{"formula": "orthorhombic Zn2MgS3(010) slab", "sg": "Imm2", "case": "5.8 Å film", "xc": "HSE06", "electron affinity [eV]": 3.3}